Crystal & Case & Theory & Remark & Gibbs energy rise at 25 °C (between the two points that set ωB97M-V's barrier) [kJ/mol] \\
\hline
cleavage of the Al–N bond by H3PO4 in water for the AlCl2(H2O)-NH2 cluster model of AlN & 3 further explicit waters, etchant at 1 mol/L, a path on which the metal first binds the new group & B3LYP-D4/C-PCM & this method missed its lab check; the metal has fewer neighbors than in many solids, so may react far more easily than its film; the metal may hold too few waters; ωB97M-V's barriers on metals are below measured ones & 62.0 \\
oxidation of the Ge–H bond in the SiGe cluster model Ge(GeH$_3$)(SiH$_3$)$_2$–H by HO$_2$⁻ in water & 3 additional explicit water molecules, 1 M etchant, single-step oxidation & B3LYP-D4/C-PCM & this method missed its lab check; ωB97M-V's barriers for Ge and SiGe are far above those from measured etch rates & 100.7 \\